| Crystal | Space group | System | Theory | Remark | Result |
|---|---|---|---|---|---|
| amorphous In-Ga oxide (In:Ga = 3:1) | - | In atom (bonded to 6 O at 2.04 to 2.47 Å), defect-free, quenched sample 2 | HSE06 on r²SCAN geometries | such values missed their lab check, which had only other elements; a learned potential made the glass | C_Q (e²qQ/h) of ¹¹⁵In 334 MHz |
| low-density amorphous SiO2 | - | one CO molecule, TS geometry at one supercell's bottleneck, ringed by 9 Si and 9 O atoms and centred 2.88 Å from the nearest atom of the empty host, with a closest C–O contact of 2.85 Å | r²SCAN+rVV10 | the glass is a bond-switching model | highest harmonic eigenfrequency of the guest with the glass immobilised 2160 cm^-1; harmonic wavenumber ν̃ of the 2nd highest guest mode in a rigid glass matrix 190 cm^-1; 3rd highest harmonic normal-mode frequency of the gas species with the glass network fixed 120 cm^-1; guest harm. vib. freq. (4th highest, glass fixed) 110 cm^-1; guest harm. vib. freq. (5th highest, glass fixed) 100 cm^-1 |
| β-Si3N4 | - | Rh_i, spin state with total moment 1 μB for defect charge 0 and 0 μB for defect charge -1 | HISS | such values missed their lab check | vertical emission energy for radiative capture of an electron by the defect in charge state 0 0.55 eV; E_abs for electron photoemission to the conduction band from q = -1 (vertical) 2.91 eV; vertical luminescence energy for valence-band hole capture, initial defect charge -1 3.71 eV; Franck-Condon photoionization energy for hole release from charge 0 6.07 eV |
| gaseous ZnMe(vinyl) | - | name: methyl(vinyl)zinc | ωB97M-V//ωB97X-D3(BJ) | - | cation energy change on optimisation from the neutral molecule's geometry -0.53 eV |
| amorphous In-Ga-Zn-O (In:Ga:Zn = 5:1:6) | - | O atom (bonded to 2 In and 2 Zn; 3.37 Å from the defect) at interstitial H (charge -1; as a hydroxyl; nearest metals Zn at 2.4 Å, Ga at 2.5 Å, Zn at 2.6 Å, In at 2.8 Å and In at 3.0 Å) | r²SCAN | such values missed their lab check; a learned potential made the glass; it may ionize in a larger cell; metals trap two of the electrons, and in HSE06 such forms are almost never as stable as charge +1 | ¹⁷O NMR quadrupolar coupling parameter C_Q 2.82 MHz; quadrupole asymmetry parameter η 0.62 |
| MgO | Fm-3m | P on O's site, charge +2, spin 1/2, about C2 symmetry, nucleus: O with 6 Mg at 2.07 to 2.14 Å, 3.24 Å from the atom with the most spin, mean of 2 alike | HSE | this charge is never the stable one | ¹⁷O HFC principal value Aii (lowest in magnitude) -1.72 MHz; ¹⁷O principal hyperfine coupling constant (middle by magnitude) -1.72 MHz; oxygen-17 hyperfine interaction tensor eigenvalue farthest from zero -9.28 MHz; A_iso^core(¹⁷O) 1.89 MHz |
| a-Al2O3 slab with 7.2 surface OH per nm² | - | reaction OH* + pyrrole → NC4H4* + H2O, surface cell area 1.11 nm², p = 10 Pa | transition-state theory on HSE06-D3(BJ)//r²SCAN+rVV10 | r2SCAN+rVV10 missed its lab check on sticking probabilities; one patch of a glass that a learned potential made; other bonds change too; the slab has a lower form | lg(k_rev/s⁻¹), T = 250 °C 12.1; log10 of the reaction probability at 250 °C -9.5 |
| gaseous MoCl4(NH2)⁻ | - | triplet, anion of: amidotetrachloromolybdenum | ωB97X-D3(BJ) | - | highest Hirshfeld-partitioned spin population at a single Cl center 0.10; Hirshfeld spin on NH2 0.01 |
| 4H-SiC(0001) with an overlayer of Al2O3 | - | Al atom (bonded to 5 O at 1.81 to 1.94 Å; 5.9 Å into the amorphous Al2O3 from the interface at the C face (000-1) of 4H-SiC) in a stack | PBEsol ΔSCF on HSE06 geometries | atoms' shifts narrowly missed their lab check; one small model of the interface; the frozen core made Al's shifts 12% off in test molecules | Al 2p core-level shift with respect to the mean binding energy in the a-Al2O3 interior -0.01 eV; Al 2p BE shift due to initial-state effects, relative to the average BE inside the a-Al2O3 layer -0.04 eV; ΔBE(Al 2p) from final-state screening (vs. a-Al2O3 interior average) 0.03 eV |
| gas-phase dissociation TiCp(OH) → Ti(OH) + Cp | - | - | CCSD(T)//ωB97X-D3(BJ) | not checked against measurements; a ground state's spin is unsure | bond cleavage energy at 0 K 4.85 eV |
| AlMe3 adsorbed on Si(110), with one H on each top Si atom | - | coverage 0.80 per nm², intact | r²SCAN+rVV10 | - | surface distortion energy 0.02 eV; deformation energy of the adsorbate 0.06 eV; interaction energy of adsorbate and substrate frozen in their adsorbed geometries -0.53 eV; dispersion component of the adsorption energy from the nonlocal correlation functional -0.26 eV |
| bare Ru(0001) | - | reaction HfCl4 → HfCl3* + Cl* at a full inhibitor layer of 3-hexyne (bound by hexyne → C6H9* + ½ H2; 3.2 per nm²), 1.57 nm² cell | r²SCAN+rVV10 | an unconfirmed saddle | net Bader charge of the reacting Ru atom at the TS 0.21 e; net Bader charge of the reacting Hf atom at the TS 2.36 e; net Bader charge of the reacting Cl atom at the TS -0.61 e |
| gaseous TaFCl4⁺ | - | doublet, cation of: tetrachlorofluorotantalum | ωB97X-D3(BJ) | - | widest angle at tantalum between Ta–Cl and Ta–F bonds 150 degrees |
| amorphous Ta2O5 with 4.7 OH per nm² | - | inhibitor layer of acetylacetone (enol) (bound by Hacac + OH* → C5H7O2* + H2O), 1.27 nm² cell | r²SCAN+rVV10 | this method missed its lab check on layers' densities and losses; one patch of a glass that a learned potential made; the slab has a lower form | ΔE per molecule added, θ = 0 → 0.8 nm⁻² -0.85 eV; ΔE per molecule added, θ = 0.8 → 1.6 nm⁻² -0.59 eV; ΔE per molecule added, θ = 1.6 → 2.4 nm⁻² -0.17 eV; ΔE per molecule added, θ = 2.4 → 3.1 nm⁻² 0.07 eV; ΔE per molecule added, θ = 3.1 → 3.9 nm⁻² 0.45 eV |
| gas-phase reaction Cr(acac)3 + NH3 → Cr(NH2)(acac)2 + Hacac | - | acac: acetylacetonato | PBE0-D3(BJ) | not checked against measurements; the saddle lies below the separated products; the barrier from the reactants' complex may be much higher | single-step enthalpy of the transition state relative to separated reactants at 298 K 127.2 kJ mol⁻¹; entropy of activation at 298 K and 1 bar (elementary step, from separated reactants) -133 J/(mol K) |
| low-density a-InGaZnO4 model with ρ = 5.24 g·cm⁻³ | - | O atom (neighbours Zn at 1.86 Å (which has 4 O), Zn at 1.95 Å (4 O), In at 2.05 Å (5 O); 2.39 Å from the defect) at interstitial H (charge 0; as H on metal; nearest metals Zn at 1.8 Å, Ga at 3.1 Å, Zn at 3.2 Å, In at 3.2 Å and In at 3.3 Å) | r²SCAN | a learned potential made the glass; this form is never the stable one in HSE06 | s-orbital spin population in the atom's PAW sphere 0.007 electrons; atomic p spin population (PAW sphere) 0.137 electrons |
| a-TiO2 slab with 4.1 surface OH per nm² | - | tetrakis(dimethylamido)hafnium adsorbed on a full inhibitor layer of pyridine (bound by pyridine + H* → C5H6N*; 1.4 per nm²), less one molecule per cell,, surface cell area 1.46 nm² | transition-state theory on rev-vdW-DF2//r²SCAN+rVV10 | not checked against measurements; one patch of a glass that a learned potential made; with estimated vibrations | molecular desorption activation energy from the local Arrhenius slope at 250 °C 1.71 eV; log10 of the first-order rate constant for molecular desorption in s⁻¹ at 150 °C 2.6; log10 of the first-order rate constant for molecular desorption in s⁻¹ at 250 °C 6.5; log10 of the first-order rate constant for molecular desorption in s⁻¹ at 350 °C 9.1 |
| F adsorbed on L1_2-Al3Zr(111) (one atom per surface cell) | - | slab supercell with a 116 Å² surface area per side | LAK + Boltzmann transport | the same calculation in r2SCAN missed its lab check on pure metals; a wider cell would probably scatter more | 1 - p (0 for a specular surface) 0.563; slope of film resistivity versus inverse thickness per surface, thick-film limit 9.90 μΩ cm nm; σ_diff per defect 8.6 Å²; Δ(ρt) relative to the clean surface, per defect per nm² 1.51 μΩ cm nm |
| formation of Hhfac* and OOH* from hfac* and H2O2* on Rh(111) | - | Hhfac: hexafluoroacetylacetone (enol), hfac: hexafluoroacetylacetonate | rev-vdW-DF2 | not checked against measurements; a bond is so stretched that an adsorbate may be little more than its pieces | reaction energy at infinite separation of the adsorbed species -0.19 eV |
| amorphous Ga2O3 | - | O atom (bonded to 4 Ga; to 3 Ga without the defect; 2.63 Å from the defect) at an O vacancy holding one H (charge -1; as H on metal; the missing O was bonded to 3 Ga; nearest metals Ga at 1.6 Å, Ga at 1.6 Å, Ga at 2.1 Å, Ga at 3.3 Å and Ga at 3.4 Å) | LAK on r²SCAN geometries | such values missed their lab check; a learned potential made the glass; metals trap two of the electrons, and in HSE06 such forms are almost never as stable as charge +1 | ¹⁷O NMR quadrupolar coupling parameter C_Q -3.02 MHz |
| zincblende SiGe | - | H_i–O_i complex, ordered phase of the alloy, minimum-energy defect configuration at each q | DD-r²SCAN | not checked against measurements | relaxation volume ΔV_rel of the +1 charge state, Fermi energy at the valence band edge 16.5 Å3; defect relaxation volume in charge state +1 at EF = E_CBM 13.9 Å3; min. slope of formation energy vs. (001) biaxial tensile strain across orientational variants of the defect, q = +1, EF = VBM -125 meV/%; largest (most positive) strain derivative of the formation energy among defect orientations, (001) biaxial tension, charge state +1, Fermi level at the valence band maximum -110 meV/%; strain sensitivity of the defect formation energy under [110] uniaxial tensile stress, signed minimum over orientations (q = +1, Fermi level at VBM) -110 meV/%; max ∂E_form/∂ε for [110] uniaxial stress, tension positive, maximum taken over orientations, charge state q = +1, εF = VBM -4 meV/% |
| the gas-phase dissociative electron attachment e⁻ + SnMe3(CH2Ph) → SnMe3⁻ + CH2Ph | - | - | PBE0-D3(BJ)//ωB97X-D3(BJ) | not checked against measurements | Eth (thermochemical, 0 K) 0.96 eV |
| single Mo adatom at a close-packed step on Mo(110) with Ta in every other edge site | - | - | transition-state theory on PBEsol with r²SCAN+rVV10's prefactor | the same calculation in r2SCAN+rVV10 missed its lab check on barriers; the added element's arrangement is assumed; the prefactor is assumed, and may be tenfold off | exchange-mediated step-descent rate per path, 25 °C 1.2 s⁻¹; exchange-mediated step-descent rate per path, 100 °C 340 s⁻¹; exchange-mediated step-descent rate per path, 250 °C 220000 s⁻¹; exchange-mediated step-descent rate per path, 400 °C 7.8e+06 s⁻¹ |
| gas-phase CO⁺ formation via e⁻ + Mo(C6H6)(CO)3 → Mo(C6H6)(CO)2 + CO⁺ + 2e⁻ | - | - | PBE0-D3(BJ)//ωB97X-D3(BJ) | not checked against measurements | Eth (thermochemical, 0 K) 16.34 eV |